First-principles data

Q: What does GAM give for the (001) surface of AgCu in P21/m (17.9 Å film)?
A: The density of states N(E) averaged over approximately EF ± 0.2 eV is 0.278 states/eV per atom.

Task: estimate the PET-MAD-S 1.6 (machine-learned potential) result for C_P (site 1 of 5) in ordered In0.125Ga0.875P0.625As0.375 in Pm, no. 6 (1 in 10).
Answer: substitution energy E_sub 2.76 eV